PBEsol ΔSCF on HSE06 geometries gives a Ga atom (bonded to 4 O at 1.83 to 1.88 Å; 3.4 Å from the defect's centre; 4.5 Å into the amorphous InGaZn4O7 from the interface) at N on O's site with added H (charge +6; 4.0 Å into the amorphous InGaZn4O7 from the interface) in a stack of amorphous HfO2/amorphous InGaZn4O7 heterostructure (remark: atoms' shifts narrowly missed their lab check; one small model of the interface; includes a wider rearrangement of the stack; an unsure alignment; atoms move off their sites) a Ga 2p CLS vs. the same atom with the defect absent of 0.54 eV, an initial-state Ga 2p binding energy shift relative to the same atom in the defect-free structure of 0.55 eV and a contribution of final-state screening to the gallium 2p XPS shift compared with the same atom without the defect of -0.01 eV.